Computed values

HISS predicts that V_O plus 2 N replacing 2 neighboring O, near the a-HfO$_2$/a-InGa$_3$Zn$_2$O$_8$ heterointerface (a-InGa$_3$Zn$_2$O$_8$ side of interface 1, d = 0.7 Å) (remark: one site in one model; a nearby site is lower; a lower state of another sort isn't counted; a lower structure may be missing; involves a charge at which two N have bonded as N2 or its anion; the defect moves or rebonds away from this site; not checked against measurements) has a reaction energy of passivation referenced to N$_2$ and O$_2$ molecules (exothermic < 0), Fermi level at amorphous InGa$_3$Zn$_2$O$_8$ mid-gap of 1.56 eV.